Q: What does r2SCAN+rVV10 give for a free-standing (011) film of 8 cation layers cut from monoclinic (P21/c) Hf0.5Zr0.5O2 (Hf and Zr in alternate planes, with 3 HCl taken up on each face per 38 Å² cell) (remark: not checked against measurements)?
A: The surface formation energy (mean of both faces, relative to the crystal and free HCl at 0 K) is -0.27 J/m², the ΔE vs. bulk m-phase (P21/c) and free HCl at 0 K is -77.7 meV per cation and the [E(slab + n HCl) − E(bare slab) − n E(HCl)]/n is -1.684 eV.

Q: What does r2SCAN+rVV10 give for an unsupported orthorhombic GeO2(110) film (α-PbO2 type, Pbcn, 4 cation layers) (Miller indices referred to a 4.3 × 5.3 × 4.8 Å cell, 3 H2O adsorbed per 33 Å² surface cell on each side) (remark: this method missed its lab check)?
A: The surface formation energy (mean of both faces, relative to the crystal and free H2O at 0 K) is -0.62 J/m² and the [E(slab + n H2O) − E(bare slab) − n E(H2O)]/n is -1.582 eV.

Q: What does one-shot HSE06 on r2SCAN+rVV10 orbitals and geometries give for a vacuum-separated HfO2 (111) slab containing 10 cation planes and constructed from the non-centrosymmetric orthorhombic structure (space group Pca2_1) (polar axis along c, 4 H2O adsorbed on each surface and 1 H⁺ transferred from the positive to the negative surface per 45 Å² cell) (remark: not checked against measurements)?
A: The surface formation energy (mean of both faces, relative to the crystal and free H2O at 0 K) is -0.20 J/m², the ΔE vs. bulk m-phase (P21/c) and free H2O at 0 K is 44.1 meV per cation, the polymorph energy of the bulk from which the slab was cut, measured from the monoclinic (P21/c) bulk is 71.9 meV per cation and the E_ads(H2O) per cell vs. the bare slab (negative = favourable) is -9.612 eV.

Q: What does RPBE on rescaled PBEsol geometries give for the (320) surface of rhodium [Fm-3m] (off-cut from (110), not reconstructed) (remark: not checked against measurements)?
A: The surface formation energy is 2.24 J/m².

Q: What does r2SCAN on r2SCAN+rVV10 geometries give for an unsupported orthorhombic SnO2(100) film (α-PbO2 type, Pbcn, 3 cation layers) (Miller indices referred to a 4.7 × 5.7 × 5.2 Å cell, clean surface) (remark: not checked against measurements)?
A: The surface formation energy (mean of both faces) is 1.90 J/m², the formation energy from the bulk rutile polymorph (P42/mnm) is 1232.7 meV per cation, the bulk energy difference ΔE (parent crystal minus P42/mnm rutile) is 50.4 meV per cation and the unsigned vacuum potential jump ΔV_vac between opposite faces is 0.00 eV.

Q: What does r2SCAN+rVV10 give for a substrate-free alpha-Al2O3 film (R-3c corundum) with (01-12) orientation and 8 layers of cations (nitrogen incorporated at both surfaces, 1 × (2 N replacing 3 O) per side in each 24 Å² surface cell, axes of the 4.8 × 4.8 × 13.0 Å cell) (remark: not checked against measurements)?
A: The surface formation energy (mean of both faces, relative to the crystal and free NH3 and H2O at 0 K) is 6.59 J/m², the energy above bulk α (corundum, R-3c) plus free NH3 and H2O at 0 K is 1249.0 meV per cation, the net energy cost per swap of 3 O in the bare film for 2 N, supplied by NH3 with loss of H2O (negative if downhill) is 6.673 eV, the unsigned vacuum potential jump ΔV_vac between opposite faces is 0.00 eV and the ionization potential change ΔI compared with the bare slab (bulk valence band top to vacuum level, both faces averaged) is 0.17 eV.

Task: estimate the PBEsol on r2SCAN+rVV10 geometries result for a free-standing (010) film of 6 cation layers cut from brookite (Pbca) TiO2 (indexed on a 9.2 × 5.4 × 5.1 Å cell, with 2 HF taken up on each face per 47 Å² cell) (remark: not checked against measurements).
Answer: surface formation energy (mean of both faces, relative to the crystal and free HF at 0 K) -0.01 J/m² and [E(slab + n HF) − E(bare slab) − n E(HF)]/n -1.402 eV

Task: estimate the one-shot HSE06 on r2SCAN+rVV10 orbitals and geometries result for a (110) slab in vacuum with 9 cation layers cleaved from bulk rock-salt GaN (space group Fm-3m) (unpassivated) (remark: not checked against measurements; unsure, as the film's gap is nearly or fully closed in r2SCAN+rVV10; it may have no barrier to the lower form; only metastable).
Answer: surface formation energy (mean of both faces) 2.09 J/m² and excess energy over wurtzite bulk (P63mc) 1335.8 meV per cation

Task: estimate the RPBE on rescaled PBEsol geometries result for the (4-1-30) surface of cobalt [P6_3/mmc] (non-reconstructed, misoriented from (10-10), terraces capped by a narrowly spaced plane pair, energetically preferred edge termination at the PBEsol level, its lowest-coordination site being Co with 7 nearest neighbors) (remark: not checked against measurements).
Answer: surface formation energy 2.16 J/m²
When Co (phase not stated) is measured, the mean surface energy is 2.282 J/m² (high temperature, printed temperature unit doubtful).

Task: estimate the one-shot HSE06 on r2SCAN+rVV10 orbitals and geometries result for a slab model of the orthorhombic Pbcn ZrO2 (010) surface (free-standing, 6 cation layers) (Miller indices referred to a 5.0 × 5.6 × 5.2 Å cell, 1 H2O adsorbed per 26 Å² surface cell on each side) (remark: the same calculation in r2SCAN+rVV10 missed its lab check; the Pbcn crystal isn't quite a minimum; it may have no barrier to the lower form; only metastable).
Answer: surface formation energy (mean of both faces, relative to the crystal and free H2O at 0 K) 0.51 J/m²

Task: estimate the PBEsol on r2SCAN+rVV10 geometries result for a (100) slab in vacuum with 8 cation layers cleaved from bulk rock-salt AlN (space group Fm-3m) (2×2 supercell, 3 H2O adsorbed on each surface per 32 Å² cell) (remark: the same calculation in r2SCAN+rVV10 missed its lab check; it may have no barrier to the lower form; only metastable).
Answer: surface formation energy (mean of both faces, relative to the crystal and free H2O at 0 K) -1.10 J/m² and [E(slab + n H2O) − E(bare slab) − n E(H2O)]/n -1.765 eV

Task: estimate the RPBE on rescaled PBEsol geometries result for the (375) surface of nickel disilicide (fluorite structure, unreconstructed, vicinal to (111), terraces terminated by a complete Si-Ni-Si trilayer, most stable edge termination in PBEsol at mid-range chemical potentials, lowest-coordinated atom 5-fold Si, Si excess of 1 per period relative to bulk plus terraces) (remark: not checked against measurements).
Answer: surface formation energy (chemical potentials midway between the pure elements' limits) 1.10 J/m²

Q: What does r2SCAN+rVV10 on rescaled PBEsol geometries give for the (553) surface of nickel [Fm-3m] (off-cut from (111), not reconstructed) (remark: not checked against measurements)?
A: The surface formation energy is 2.66 J/m².
Experimentally, Ni (Fm-3m) has a mean surface energy of 2.28 J/m² (crystal-vapor).